Simulation summary

one extra water molecule, undissociated or as two hydroxyl groups, in amorphous In-Zn oxide with In:Zn = 2:1 | DD-PBE0 (remark: a learned potential made the glass; not checked against measurements, and a related check on crystals missed) | std. dev. over void-side sites of the hydroxyl-pair minus whole-molecule energy: 0.39 eV